First-principles data

According to r²SCAN, carbon at the Σ3 (111)[11̄0] symmetric tilt grain boundary in fcc iridium (1 solute atom per 0.77 nm²) (remark: not checked against measurements) has a solute segregation energy at the fracture surface, lowest-energy site of both surfaces, relative to an interstitial site in bulk Ir (negative means attraction to the surface) of -2.36 eV. According to r²SCAN, interfacial N in the Ir(111)/bcc-Ta(110) coincidence-lattice supercell (interfacial solute density of one atom per 0.77 nm², 6:5 surface cells in coincidence at 19.5°, tantalum layer strained by 0.8% and -1.3%) (remark: not checked against measurements; an idealized interface, with no sites tried inside the Ta; the conductor would break within itself first) has a free-surface segregation energy from an interstitial site in bulk Ir (negative if bound), solute on the Ir fracture surface of -3.08 eV. At the r²SCAN level, interfacial C in the Ir(111)/N-TaN(0001) coincidence interface (N-terminated TaN, WC structure type) (one impurity atom per 1.02 nm², near-coincidence match of 16:13 surface cells, in-plane rotation 13.9°, misfit accommodated by straining TaN 2.7% and 2.7%) (remark: not checked against measurements; an idealized interface, with no sites tried inside the TaN; the fracture surfaces are metastable) shows a free-surface segregation energy from an interstitial site in bulk Ir (negative if bound), solute on the Ir fracture surface of -2.45 eV. At the r2SCAN+rVV10 level, H at the coincidence interface of Ir(111) with two sheets of graphene (one solute atom per 0.83 nm², matched at 13:16 surface cells, rotated by 13.9°, graphene strained by -0.5% and -0.5%) (remark: not checked against measurements; an idealized interface, with no sites tried inside the graphene) shows a free-surface segregation energy from an interstitial site in bulk Ir (negative if bound) (solute on the graphene fracture surface) of 0.45 eV. According to r²SCAN, N at the Ir(111)/N-terminated TiN(111) coincidence interface (one impurity atom per 1.02 nm², near-coincidence match of 16:13 surface cells, in-plane rotation 13.9°, misfit accommodated by straining TiN 0.8% and 0.8%) (remark: not checked against measurements; an idealized interface, with no sites tried inside the TiN) has a free-surface segregation energy from an interstitial site in bulk Ir (negative if bound), solute on the Ir fracture surface of -3.83 eV. According to r²SCAN, nitrogen at the coincidence interface of iridium (111) with silicon-terminated 3C-SiC(111) (one impurity atom per 0.77 nm², near-coincidence match of 4:3 surface cells, in-plane rotation 30°, misfit accommodated by straining SiC 1.9% and 1.9%) (remark: not checked against measurements; an idealized interface, with no sites tried inside the SiC; the conductor would break within itself first) has a free-surface segregation energy from an interstitial site in bulk Ir (negative if bound), solute on the Ir fracture surface of -3.15 eV. According to r²SCAN, C at the coincidence interface of Ir(111) with Ti(0001) (one solute atom per 1.02 nm², matched at 16:13 surface cells, rotated by 13.9°, Ti strained by 2.7% and 2.7%) (remark: not checked against measurements; an idealized interface, with no sites tried inside the Ti; the interface's composition is only metastable; a lower structure may exist; the conductor would break within itself first) has a free-surface segregation energy from an interstitial site in bulk Ir (negative if bound) (solute on the Ti fracture surface) of -3.48 eV.